Computed values

r²SCAN predicts that neutral V_Sn in orthorhombic ordered Sn₀.₂₅Si₀.₇₅ (space group #31) (32-atom cell) has a mean radial displacement of the defect's first coordination shell (positive outward) of -0.311 Å and a largest displacement of a host atom of 0.650 Å.
SevenNet-l3i5+D3(BJ) (machine-learned potential) predicts that hexagonal bismuth telluride chloride (BiTeCl) (space group #186) has an average volume per atom of 32.3 Å³/atom.
LDA predicts that orthorhombic MoTi₃N₂(100) (space group #44) (8.2 Å film) has a calculated bandgap energy of 0.00 eV.
GGA-PBE gives tetragonal Co₆MoTa (space group #123) a density of states within about 0.4 eV of the Fermi energy of 0.922 states/eV per atom, a spin polarisation near the Fermi level of -7.54 % and a highest spin magnetic moment among all atomic sites of 0.277 Bohr magnetons.
PBE+D3(BJ) gives I_Se (site 1 of 2) in trigonal HfSeS (space group #164) (1 in 16) (remark: doubtful) a net μ_spin per cell of 0.243 Bohr magnetons and a highest spin magnetic moment among all atomic sites of 0.020 Bohr magnetons.
HSE06@PBE predicts that trigonal ordered In₀.₅Ga₀.₅S (space group #164) (under +0.75% of biaxial strain in the (0001) plane) has a calculated widest DOS gap near the Fermi level EF of 1.662 eV and a calculated E_LUMO − E_HOMO of 1.662 eV.
RPBE+D3 predicts that a (101̄0) slab of hexagonal silver(I) chloride (AgCl) (space group #186) (14.5 Å film) has an electron affinity χ of 4.71 eV. As measured, AgCl (Fm-3m) has an electron affinity of 3 eV.
rev-vdW-DF2 predicts that P_S in trigonal MoWSSe₃ (space group #156) (1 in 4) has an a-axis length of 3.280 Å, a c of 12.70 Å, a ⟨d⟩ from the doped site to its 3 NNs of 2.429 Å and an atomic volume change ΔΩ/Ω0 of -0.678 %.
MACE-MPA-0 (machine-learned potential) predicts that a (112̄0) slab of rhombohedral carborundum (SiC) (space group #166) (4.6 Å film) has a specific surface energy of 1.71 J/m2. Experimentally, SiC (hexagonal, P63mc) has a mean surface energy of 3 J/m².
GGA-PBEsol gives neutral Ga_Al in rhombohedral ordered Ga₀.₅Al₀.₅N (space group #166) (32-atom cell, from the pure elements) a defect formation energy of 2.51 eV.
GGA-PBEsol predicts that the (010) surface of Zn2SiO4 (space group Pbam) (9.4 Å film) has a VBM depth below vacuum of 5.69 eV.
vdW-DF2 predicts that P_N in rock salt zirconium mononitride (space group #225) (25% P) has a density of states within about 0.4 eV of the Fermi energy of 0.397 states/eV per atom.
PET-OMAD-S+D3(BJ) (machine-learned potential) gives Sn_Hf (site 1 of 3) in trigonal Hf₃SSe₅ (space group #156) (1 in 12) an energy of substitution of 3.51 eV.
rev-vdW-DF2 predicts that a freestanding sheet of δ-gallium(II) selenide (space group #186) (1 layer) has a harmonic average of the effective mass of holes over crystal directions of 2.833 m0.
rev-vdW-DF2 predicts that hexagonal MoTiTe₄ (space group #187) (under +1.5% of biaxial strain in the (0001) plane) has a density of states within about 0.4 eV of the Fermi energy of 0.385 states/eV per atom.
GGA-PBEsol gives zinc blende Si₀.₅Ge₀.₅(110) (9.8 Å film, hydrogen-capped) a calculated lowest direct bandgap of 0.977 eV.
GGA-PBEsol gives Cr_Mn in cubic rubidium manganese trifluoride (1 in 8) (remark: doubtful) an energy of substitution of 0.48 eV.
MACE-MPA-0 (machine-learned potential) gives Al substituting for Si (site 1 of 3) in Si3GeO8 (space group P1) (1 in 6) an energy of substitution of 1.44 eV.
GGA-PBEsol gives the (0001) surface of rhombohedral Bi (space group R-3m) (7.8 Å film) a density of states within about 0.2 eV of the Fermi energy of 0.175 states/eV per atom.
GGA-PBE predicts that a neutral Li vacancy in K4Li2AsP (space group Amm2) (under -3% of biaxial strain in the (001) plane (on the ordered crystal's own axes), 32-atom cell) (remark: doubtful) has a net μ_spin per cell of 1 Bohr magnetons.
GGA-PBE gives hexagonal InAg₃(112̄0) (space group #187) (9.2 Å film) a density of states within about 0.2 eV of the Fermi energy of 0.345 states/eV per atom.
PET-OMat-S (machine-learned potential) gives neutral Hᵢ in tetragonal Au₂SrSe₄ (space group #88) (28-atom cell, from the pure elements) a defect formation energy of 0.37 eV.
GGA-PBEsol predicts that trigonal SnGe₂(101̄1) (space group #164) (10.5 Å film, hydrogen-capped) has an E_vac − EF of 4.17 eV.
GGA-PBEsol predicts that In3NPAs (space group P3m1) has an average volume per atom of 22.7 Å³/atom.
GGA-PBE predicts that tetragonal HgPdCs₂Cl₆ (space group #139) has an orientationally averaged electronic relative permittivity εr,∞ of 4.182 and a n∞ (orientational average) of 2.045.
PET-MAD-S 1.6 (machine-learned potential) gives rock salt lead sulphide(110) (4.2 Å film) a specific surface energy of 0.22 J/m2.
rev-vdW-DF2 gives a sheet of MoSeTe (space group P63mc) (2 layers) an average nearest-neighbor distance ⟨dNN⟩ of 2.606 Å, an out-of-plane distance between the outermost atoms of 10.29 Å and a mean interlayer distance of 6.807 Å.
GGA-PBEsol gives orthorhombic NiPtW (space group #44) an enthalpy of formation of -0.26 eV per atom.
GGA-PBE predicts that Ba3EuO4 (space group Pm-3m) has a polycrystalline shear wave velocity of 2.484 km s⁻¹ and a Debye temperature (elastic) of 300.9 K.
BLYP gives orthorhombic PdPtGe₂(010) (space group #26) (18.4 Å film) (remark: doubtful: it includes the strain energy of another functional's geometry) a specific surface energy of 0.96 J/m2.
GGA-PBEsol predicts that trigonal Sc₂YN₃ (space group #164) has a density of states within about 0.2 eV of the Fermi energy of 0.028 states/eV per atom.
revPBE+D3(BJ) predicts that cubic ordered GaSb₀.₇₅P₀.₂₅ (space group #215) (remark: doubtful) has a density of states within about 0.4 eV of the Fermi energy of 0.037 states/eV per atom.